Calculated properties

W on Hf's site next to a vacancy of O in monoclinic HfO2 [P21/c] (charge +2, spin 1, on the O site with 3 Hf at a mean 2.08 Å, about C1 symmetry, nucleus: O with 1 W at 2.02 Å and 3 Hf at 2.17 to 2.39 Å, 2.02 Å from the atom with the most spin) was studied in PBEsol on HSE06 geometries, where its a$_{iso}$(¹⁷O) equals -1.14 MHz, its uniaxial hyperfine constant b of the oxygen-17 nucleus (A∥ = a + 2b) equals -3.57 MHz, its nuclear quadrupole coupling constant of ¹⁷O equals -2.25 MHz and its atomic spin population (Voronoi partitioning) equals 0.098 electrons.